Calculated properties

formula  functional  Ti-F separation at the saddle point for the dissociating bond [angstrom]  absolute value of the transition-state imaginary frequency, frozen slab [cm-1]  total net Bader charge of the adsorbed species in the TS geometry [e]  zero-point energy correction to the forward activation energy [eV]
surface reaction TiF2(ads) → TiF(ads) + F(ads) on C49-TiSi2(021) with Si termination (lattice parameters a < c < b)  rev-vdW-DF2  1.95  115  0.24  -0.03
dissociation of adsorbed TiF3 into adsorbed TiF2 and F on the N/Ti-terminated TiN(100) surface  rev-vdW-DF2  3.37  113  -0.87  -0.01